Computed values

Formula & System & Method & Remark & Result \\
\hline
the reaction Rh(C2H4)2(Cp)* → Rh(cyclo[CCHCHCHCH])(C2H4)2* + H* on Rh(111) precovered with 5.7 NH per nm² & 1.57 nm² cell & harmonic transition-state theory on optB88-vdW//rev-vdW-DF2 & the same calculation in rev-vdW-DF2 missed its lab check on clean surfaces' barriers; may be too fast, as any rise to the separated fragments isn't counted & log10 of the forward rate constant in s⁻¹ (200 °C) 4.1; log10 of the forward rate constant in s⁻¹ (300 °C) 5.7; log10 of the forward rate constant in s⁻¹ (400 °C) 6.8 \\
elementary step CH$_{3}$CH$_{2}$CH$_{2}$* → CH$_{3}$CHCH$_{2}$* + H* on the Al-terminated (110) surface of γ-TiAl & - & harmonic transition-state theory on rev-vdW-DF2 & this method missed its lab check on barriers & log10 of the forward rate constant in s⁻¹ (200 °C) 4.3; log10 of the forward rate constant in s⁻¹ (300 °C) 5.8; log10 of the forward rate constant in s⁻¹ (400 °C) 6.8; log10 of the backward rate constant in s⁻¹ (300 °C, per site at unit coverages) 4.3 \\
the reaction hfac* + O* → CF3C(O)CC(CF3)O* + OH* on Cu(111) & hfac: hexafluoroacetylacetonate & harmonic transition-state theory on RPBE//rev-vdW-DF2 & - & log10 of the forward rate constant in s⁻¹ (200 °C, per site at unit coverages) 4.5; log10 of the forward rate constant in s⁻¹ (300 °C, per site at unit coverages) 5.9; log10 of the forward rate constant in s⁻¹ (400 °C, per site at unit coverages) 6.8; log10 of the backward rate constant in s⁻¹ (300 °C, per site at unit coverages) 6.5 \\
Al(CH$_{3}$)$_{3}$F* + MoF$_{4}$* → Al(CH$_{3}$)$_{2}$F* + Mo(CH$_{3}$)F$_{4}$* on Mo(110) & - & harmonic transition-state theory on RPBE//rev-vdW-DF2 & - & log10 of the forward rate constant in s⁻¹ (200 °C, per site at unit coverages) -3.2; log10 of the forward rate constant in s⁻¹ (300 °C, per site at unit coverages) -0.5; log10 of the forward rate constant in s⁻¹ (400 °C, per site at unit coverages) 1.4 \\